First-principles data

* Σ83(735) STGB with tilt axis [11-2] in fcc Cu: PBEsol (remark: the same calculation in r2SCAN missed its lab check) grain-boundary energy, γ_GB 1.043 J/m2
* the asymmetric 27.8° grain boundary (2 -8 7)/(-10 4 1) (Σ13) in fcc Ir: r²SCAN (remark: not checked against measurements) grain-boundary energy γ_GB 1.68 J/m2
* asymmetric 44.4° grain boundary (1 -11 5)/(-1 -1 1) (Σ21) in fcc Rh: r²SCAN (remark: not checked against measurements) grain-boundary energy γ_GB 1.48 J/m2
* Σ75 (7-51)[11-2] symmetric tilt grain boundary in bcc W: r²SCAN (remark: this method missed its lab check) grain-boundary energy γ_GB 2.74 J/m2, excess volume divided by interface area, δV 0.26 Å
* the asymmetric 44.4° grain boundary (1 -11 5)/(-1 -1 1) (Σ21) in fcc Al: RPBE (remark: not checked against measurements; sensitive to the k-points) grain-boundary energy γ_GB 0.5 J/m2